Computed values

Q: What does CCSD(T)//ωB97X-D3(BJ) give for dissociative attachment of a free electron to an isolated SbI molecule producing Sb and I⁻ (remark: not checked against measurements)?
A: The thermochemical threshold E_th(0 K) is -1.03 eV.

Task: estimate the PBE0-D3(BJ)//ωB97X-D3(BJ) result for the gas-phase dissociative ionization e⁻ + Te(NMe2)(OH) → Te(OH) + NMe2⁺ + 2 e⁻ (remark: not checked against measurements; a ground state's spin is unsure; the ion is taken intact, though it has a lower isomer).
Answer: thermochemical threshold E_th(0 K) 10.59 eV